Computed values

1. Σ5 (310)[001] symmetric tilt grain boundary in bcc Mo, tension normal to the boundary at 0 K, lateral lattice fixed, 52-site bicrystal, minimum width 5.2 Å, boundary spacing 13 Å, 450 eV cutoff: DFT (PBEsol) (remark: not checked against measurements; usually a few % past an instability) ideal tensile strength (maximum normal stress) 31.3 GPa
2. initially bare (0001) surface of α-Al$_{2}$O$_{3}$ after O → 2 F exchange at 2.9 O sites per nm², reaction O(surface) + F2(g) → 2 F(surface) + 1/2 O2(g), 1.37 nm² surface cell: HSE06//r²SCAN+rVV10 (remark: not checked against measurements) avg. reaction energy, zero to current coverage -5.92 eV
3. SiO$_{2}$/Si$_{0.75}$Ge$_{0.25}$(110) stack with the Si$_{0.75}$Ge$_{0.25}$ coherently strained to silicon, Si atom (bonded to 2 O at 1.61 to 1.62 Å, 1 Si at 2.31 Å and 1 Ge at 2.38 Å; bonded to the added O; 0.9 Å into the Si0.75Ge0.25 from the interface) at interstitial O (charge 0; 0.3 Å into the Si0.75Ge0.25 from the interface) in a stack: r²SCAN ΔSCF on HSE06 geometries (remark: atoms' shifts narrowly missed their lab check; one small model of the interface; the frozen core made Si's shifts 12% too large in test molecules) Si 2p BE shift vs. the same atom without the defect 0.62 eV
4. an O vacancy near the interface of amorphous SiO2 on amorphous InGaZnO4 (model 2), 4.4 Å into the amorphous SiO2 from interface 1, at a site bonded to 2 Si, Fermi level at the VBM of amorphous InGaZnO4, against O2 molecules: HSE06 hybrid DFT (remark: one site in one model; not checked against measurements) formation energy for a defect charge of +1 4.48 eV, formation energy for a defect charge of 0 5.91 eV